DFT results

| formula | symmetry | case | method | result | experimental value |
|---|---|---|---|---|---|
| Mn$_2$NiPt$_9$ | P-3m1, trigonal | - | PET-OMat-S (machine-learned potential) | minimum optical phonon frequency ω$_{min}$ at the Γ point (imaginary modes negative) 64.78 1/cm | - |
| GeTe$_2$ | Fdd2, orthorhombic | (001)-plane biaxial strain: +1.5% | DD-r2SCANH | theoretical E$_g$ 1.48 eV | GeTe2 (phase not stated): optical gap 0.81 eV (film, annealed at 160 °C, partly crystallised, Tauc plot) |
| CuHf | Pmma, orthorhombic | - | DFT (PBEsol) | Poisson's ratio ν$_H$ in the Hill approximation 0.406; longitudinal sound speed in the polycrystalline material 3.766 km s⁻¹; S-wave velocity of the polycrystalline material 1.499 km s⁻¹; Θ$_D$ (elastic) 199.5 K | - |
| BaCa2Sr3F6 | C2/m | - | DFT (PBEsol) | formation energy from the elements -2.82 eV per atom | - |
| N$_6$Ta$_5$Ti | Imm2, orthorhombic | - | LAK | average DOS within approximately ±0.4 eV of the Fermi level 0.128 states/eV per atom | - |
| BaS$_4$Sr$_3$ | Cmmm, orthorhombic | - | CAM-B3LYP | atomic volume 29.3 Å^3/atom | - |
| GeLaZn | P6/mmm, hexagonal | - | mBEEF | theoretical E$_g$ 0.00 eV | - |
| BaO$_{10}$Si$_2$Sr$_5$ | Fmm2, orthorhombic | -3.6% (001) biaxial strain, out-of-plane dimension fixed | HISS+SOC | theoretical E$_g$^dir 6.199 eV | - |